Calculated properties

Task: estimate the rev-vdW-DF2 result for InGa5P6 (space group Pmm2) (remark: doubtful: it includes the strain energy of another functional's geometry).
Answer: formation energy -0.36 eV/atom

Q: What does HSE06 give for Mo2WH3 (space group Cmcm)?
A: The volume is 8.6 Å³/atom.

Q: What does HSE06 give for Hg5MgSe2Te4 (space group P3m1)?
A: The calculated band gap is 0.00 eV.

Q: What does r²SCAN give for Rb2CuBr3Cl (space group Amm2) (remark: not the ground state; doubtful)?
A: The mean electron effective mass is 1.45 m_e.

Q: What does GGA-PBEsol give for MgYPt2Si2 (space group P-3m1)?
A: The phonon-limited resistivity at 300 K is 22.4 μΩ cm.

Task: estimate the GGA-PBEsol result for RaS2 (space group C2/c).
Answer: lowest optical phonon at the zone centre (negative if imaginary) 50.97 cm⁻¹, mean electronic relative permittivity 5.240 and long-wavelength refractive index (mean over directions) 2.289

Task: estimate the r2SCAN+D3(BJ)-ATM result for AlRhF6 (space group R-3).
Answer: mean electronic relative permittivity 2.700, long-wavelength refractive index (mean over directions) 1.643 and birefringence (extraordinary less ordinary index) 0.036

Task: estimate the r2SCAN+rVV10 result for Pd5Li (space group Cmmm).
Answer: volume 14.2 Å³/atom

Task: estimate the rev-vdW-DF2 result for MgSe (space group P42/mnm).
Answer: volume 28.4 Å³/atom

Task: estimate the r²SCAN result for B3P2Sb (space group P3m1) (-1.5% biaxial strain in the (0001) plane).
Answer: lattice constant a 3.332 Å, lattice constant c 8.348 Å, density 4.471 g/cm³, mean distance to the nearest neighbour 1.985 Å, shortest distance from Sb to its first shell of neighbours 2.134 Å and longest distance from Sb to its first shell of neighbours 2.296 Å

Task: estimate the MS-B86bl result for Pt2B (space group P63/mmc).
Answer: formation energy -0.18 eV/atom

Task: estimate the HSE06+D3(BJ) result for GaBiSe (space group P21/m).
Answer: calculated band gap 0.72 eV

Q: What does WC give for Ca2Pt5AuAl4 (space group Cmmm) (+0.75% uniaxial strain along [001])?
A: The volume is 18.0 Å³/atom.

Q: What does GGA-PBEsol give for CsCuS (space group P63/mmc)?
A: The shear modulus (Hill average) is 26.44 GPa, the Young's modulus (Hill average) is 66.52 GPa, the elastic constant C11 is 101.2 GPa, the elastic constant C12 is 37.15 GPa and the elastic constant C13 is 17.68 GPa.

Task: estimate the revPBE0 result for ZnCd3SSeTe2 (space group Cm).
Answer: bulk modulus 46 GPa

Q: What does r²SCAN give for PtCu2In (space group I-4m2)?
A: The volume is 14.6 Å³/atom.

Q: What does GGA-PBEsol give for K2GaScO4 (space group P2/m)?
A: The elastic Debye temperature is 543.6 K.

Task: estimate the WC result for Cd3ZnO4 (space group P-43m) (-0.5% biaxial strain in the (110) plane).
Answer: volume 15.0 Å³/atom

Q: What does PBEsol+SOC give for Zr2PdCu (space group P4/mmm)?
A: The density of states within about 0.2 eV of the Fermi level is 1.104 states/eV per atom.

Q: What does r²SCAN give for TiRh2Pd (space group P4/mmm)?
A: The lattice constant a is 3.882 Å, the lattice constant c is 3.763 Å, the density is 10.55 g/cm³ and the mean distance to the nearest neighbour is 2.703 Å.

Task: estimate the HSE06 result for Ag10InSn (space group C2/m) (+3% (001) biaxial strain).
Answer: calculated band gap 0.00 eV

Task: estimate the SevenNet-l3i5 (machine-learned potential) result for MgRh5 (space group P-62m) (remark: without LO-TO splitting).
Answer: highest zone-center phonon frequency 268 cm-1

Task: estimate the r2SCAN-L result for MoNi3 (space group Pm-3n).
Answer: formation energy -0.02 eV/atom

Task: estimate the TASK result for PNS (space group I212121).
Answer: calculated band gap 3.47 eV